Simulation summary

crystal, symmetry, method, result
CsTmCdTe3, "Cmcm, No. 63", "the study of doping limits (r²SCAN+rVV10, against HSE06's band edges)", n-type dopability limit below the conduction-band minimum (CBM) 0.46 eV; p-type pinning level E_pin − E_VBM -0.29 eV
K2Na2OBr2, I4/mmm, "the study of doping limits (r²SCAN+rVV10, against HSE06's band edges)", n-type dopability limit below the conduction-band minimum (CBM) -0.45 eV
In4GeAs2Te, "I-42m, No. 121", "the study of doping limits (r²SCAN+rVV10, against HSE06's band edges)", n-type dopability limit below the conduction-band minimum (CBM) -0.38 eV; p-type pinning level E_pin − E_VBM 0.43 eV
CdGa2Se2S2, "C2, No. 5", "the study of doping limits (r²SCAN, against HSE06's band edges)", n-type dopability limit below the conduction-band minimum (CBM) 0.178 eV; p-type pinning level E_pin − E_VBM 0.81 eV
Cu2CdGeTe2S2, "C2, No. 5", "the study of doping limits (r²SCAN+rVV10, against HSE06's band edges)", n-type dopability limit below the conduction-band minimum (CBM) 0.49 eV; p-type pinning level E_pin − E_VBM -0.04 eV; lesser of the p-type doping limit above EV and the n-type doping limit below EC -0.04 eV
BaSrTi2O6, I4mm, "the study of doping limits (r²SCAN, against HSE06's band edges)", n-type dopability limit below the conduction-band minimum (CBM) -1.10 eV; p-type pinning level E_pin − E_VBM 0.97 eV
In3AlAs4, P-43m, "the study of doping limits (r²SCAN+rVV10, against HSE06's band edges)", n-type dopability limit below the conduction-band minimum (CBM) -0.76 eV; p-type pinning level E_pin − E_VBM -0.38 eV; lesser of the p-type doping limit above EV and the n-type doping limit below EC -0.76 eV
AgZn2InTe4, "I-42m, No. 121", "the study of doping limits (r²SCAN, against HSE06's band edges)", n-type dopability limit below the conduction-band minimum (CBM) 0.39 eV; p-type pinning level E_pin − E_VBM 0.22 eV; lesser of the p-type doping limit above EV and the n-type doping limit below EC 0.22 eV
SrMg2Sb2, "P-3m1, No. 164", "the study of doping limits (r²SCAN, against HSE06's band edges)", n-type dopability limit below the conduction-band minimum (CBM) -0.34 eV; p-type pinning level E_pin − E_VBM -0.29 eV
ordered Mg0.875Cd0.0625Zn0.0625O, "P4/mmm, No. 123", "the study of doping limits (r²SCAN, against HSE06's band edges)", n-type dopability limit below the conduction-band minimum (CBM) 1.88 eV; p-type pinning level E_pin − E_VBM -0.19 eV
ordered Mg0.5Hg0.5Se0.5S0.5, "R3m, No. 160", "the study of doping limits (r²SCAN+rVV10, against HSE06's band edges)", n-type dopability limit below the conduction-band minimum (CBM) -0.19 eV; p-type pinning level E_pin − E_VBM -0.37 eV; lesser of the p-type doping limit above EV and the n-type doping limit below EC -0.37 eV
Mg4V2O9, "P-3c1, No. 165", "the study of doping limits (r²SCAN, against HSE06's band edges)", n-type dopability limit below the conduction-band minimum (CBM) 0.04 eV; p-type pinning level E_pin − E_VBM 1.72 eV
Sn2Sb2Te5, "P-3m1, No. 164", "the study of doping limits (r²SCAN+rVV10, against HSE06's band edges)", n-type dopability limit below the conduction-band minimum (CBM) 0.50 eV; p-type pinning level E_pin − E_VBM -0.28 eV
AgCuCdSiSe4, "I-4, No. 82", "the study of doping limits (r²SCAN+rVV10, against HSE06's band edges)", n-type dopability limit below the conduction-band minimum (CBM) 0.88 eV
CdSiP2, I-42d, "the study of doping limits (r²SCAN, against HSE06's band edges)", n-type dopability limit below the conduction-band minimum (CBM) -0.09 eV; p-type pinning level E_pin − E_VBM -0.07 eV; lesser of the p-type doping limit above EV and the n-type doping limit below EC -0.09 eV
TaBO4, I41/amd, "the study of doping limits (r²SCAN, against HSE06's band edges)", n-type dopability limit below the conduction-band minimum (CBM) -0.03 eV
IrPS, "P213, No. 198", "the study of doping limits (r²SCAN, against HSE06's band edges)", n-type dopability limit below the conduction-band minimum (CBM) -0.09 eV; p-type pinning level E_pin − E_VBM 0.28 eV; lesser of the p-type doping limit above EV and the n-type doping limit below EC -0.09 eV
AgIn2AsS2, "I-4m2, No. 119", "the study of doping limits (r²SCAN, against HSE06's band edges)", n-type dopability limit below the conduction-band minimum (CBM) -0.66 eV; p-type pinning level E_pin − E_VBM 0.59 eV; larger of the n-type and p-type doping limits 0.59 eV
MgPSe2S, "C2/m, No. 12", "the study of doping limits (r²SCAN+rVV10, against HSE06's band edges)", n-type dopability limit below the conduction-band minimum (CBM) 1.07 eV; p-type pinning level E_pin − E_VBM 0.14 eV
ZnIn2SnSb4, "I-42m, No. 121", "the study of doping limits (r²SCAN, against HSE06's band edges)", n-type dopability limit below the conduction-band minimum (CBM) -0.16 eV; p-type pinning level E_pin − E_VBM -0.12 eV
Cu2CdSiSe3S, "Cm, No. 8", "the study of doping limits (r²SCAN, against HSE06's band edges)", n-type dopability limit below the conduction-band minimum (CBM) 0.77 eV; p-type pinning level E_pin − E_VBM 0.13 eV; larger of the n-type and p-type doping limits 0.77 eV
γ-TaON, -, "the study of doping limits (r²SCAN, against HSE06's band edges)", n-type dopability limit below the conduction-band minimum (CBM) 0.29 eV; p-type pinning level E_pin − E_VBM 2.46 eV
Ca2ZrO4, "Pbam, No. 55", "the study of doping limits (r²SCAN, against HSE06's band edges)", n-type dopability limit below the conduction-band minimum (CBM) 0.35 eV; p-type pinning level E_pin − E_VBM 1.55 eV
La2HgO2S2, "P42/nmc, No. 137", "the study of doping limits (r²SCAN, against HSE06's band edges)", n-type dopability limit below the conduction-band minimum (CBM) 0.767 eV; p-type pinning level E_pin − E_VBM 0.77 eV
α-Ga4GeO8, C2/m, "the study of doping limits (r²SCAN, against HSE06's band edges)", n-type dopability limit below the conduction-band minimum (CBM) 0.38 eV; p-type pinning level E_pin − E_VBM 2.16 eV
Ba2CaSeO6, Fm-3m, "the study of doping limits (r²SCAN, against HSE06's band edges)", n-type dopability limit below the conduction-band minimum (CBM) 1.54 eV; p-type pinning level E_pin − E_VBM 0.89 eV
ZnAlAsS, "R3m, No. 160", "the study of doping limits (r²SCAN, against HSE06's band edges)", n-type dopability limit below the conduction-band minimum (CBM) 0.57 eV; p-type pinning level E_pin − E_VBM 0.31 eV; larger of the n-type and p-type doping limits 0.57 eV
Cu2CdGeTeSe3, "Cm, No. 8", "the study of doping limits (r²SCAN+rVV10, against HSE06's band edges)", n-type dopability limit below the conduction-band minimum (CBM) 0.22 eV; p-type pinning level E_pin − E_VBM -0.02 eV
kesterite Ag2ZnGeS4, I-4, "the study of doping limits (r²SCAN+rVV10, against HSE06's band edges)", n-type dopability limit below the conduction-band minimum (CBM) 0.64 eV; p-type pinning level E_pin − E_VBM 0.26 eV; lesser of the p-type doping limit above EV and the n-type doping limit below EC 0.26 eV
Sb2SiO5, "Cmc21, No. 36", "the study of doping limits (r²SCAN, against HSE06's band edges)", n-type dopability limit below the conduction-band minimum (CBM) 1.54 eV
LiGeSbTe3, "P3m1, No. 156", "the study of doping limits (r²SCAN+rVV10, against HSE06's band edges)", n-type dopability limit below the conduction-band minimum (CBM) 1.01 eV; p-type pinning level E_pin − E_VBM 0.32 eV
ordered Cd0.5Zn0.5Te, "I-42d, No. 122", "the study of doping limits (r²SCAN+rVV10, against HSE06's band edges)", n-type dopability limit below the conduction-band minimum (CBM) 0.09 eV; p-type pinning level E_pin − E_VBM -0.45 eV